{"formula": "vitreous Ta2O5", "case": "one triplet O2 molecule, at one cell's bottleneck, in a ring of 6 Ta and 6 O atoms, centred 1.67 Å from the nearest atom of the undisturbed glass, closest contact O to O 2.32 Å", "xc": "r2SCAN+rVV10", "remark": "a learned potential made the glass; bonds of the glass change; the search can miss sites where the gas takes an electron or reacts", "length of the hop over the barrier [Å]": 2.9, "largest net move of an atom of the glass in the hop over the barrier [Å]": 0.4, "barrier of that single hop from its shallower side (at coarser settings) [eV]": 0.07, "barrier of that single hop from its deeper side (at coarser settings) [eV]": 0.50}